{"formula": "orthorhombic Ag3PTe4", "sg": "Pmn2_1", "xc": "r2SCAN+rVV10", "bulk modulus B [GPa]": 41}
{"formula": "tetragonal HfLiPd", "sg": "P4/nmm", "xc": "r2SCAN", "calculated bandgap energy [eV]": 0.00}
{"formula": "orthorhombic GeY3", "sg": "Pnma", "case": "treated as non-magnetic", "xc": "r2SCAN", "average volume per atom [A^3/atom]": 28.5}
{"formula": "L12 CuNi3", "xc": "r2SCAN+DMFT at 600 K with a fixed double counting, paramagnetic", "DMFT gap in the paramagnetic phase [eV]": 0.0, "largest screened local moment along one axis from paramagnetic DMFT [Bohr magnetons]": 0.22}
{"formula": "hexagonal CPbTi2", "sg": "P6_3/mmc", "xc": "PBEsol", "average volume per atom [A^3/atom]": 15.2}
{"formula": "triclinic Ba2Cu2F12V", "sg": "P-1", "xc": "r2SCAN+U", "formation energy [eV/atom]": -3.09}
{"formula": "LaRhTe", "sg": "F-43m", "xc": "HSE06", "calculated minimum direct band gap [eV]": 1.52}
{"formula": "orthorhombic HfIrZn", "sg": "Cmcm", "xc": "r2SCAN+DMFT at 600 K with a fixed double counting", "percentage of magnetic-ion-derived states at the poorer edge of the DMFT gap E_g, reported as 0 if E_g is zero or set by a wide band [%]": 0.00}
{"formula": "tetragonal AlGaMgTe4", "sg": "I-4", "xc": "HSE06", "calculated bandgap energy [eV]": 2.23}
{"formula": "cubic AgRh2S4", "sg": "Fd-3m", "xc": "r2SCAN", "bulk modulus B [GPa]": 108}
{"formula": "tetragonal HgMg2S4Zn", "sg": "I-42m", "xc": "r2SCAN", "modulus of elasticity in shear [GPa]": 22, "Young's modulus [GPa]": 59}
{"formula": "cubic Be4RuV", "sg": "F-43m", "xc": "r2SCAN", "bulk modulus B [GPa]": 200}
{"formula": "monoclinic MgSc2Te4", "sg": "C2/m", "xc": "rev-vdW-DF2", "average volume per atom [A^3/atom]": 28.6}
{"formula": "euclase (AlBeHO5Si)", "xc": "r2SCAN+rVV10", "formation energy [eV/atom]": -2.83, "measured": "formation enthalpy -2533 kJ/mol (euclase, 298 K)"}
{"formula": "hexagonal GdGeZn", "sg": "P6_3/mmc", "xc": "r2SCAN", "maximum local magnetic moment [Bohr magnetons]": 7.12, "magnetization [T]": 0.00, "unsigned degree of spin polarisation at E_F [%]": 0.00, "E(lowest non-FM order) − E(FM) [meV per magnetic atom]": -8}
{"formula": "cubic CTi2", "sg": "Fd-3m", "xc": "r2SCAN", "formation energy [eV/atom]": -0.75}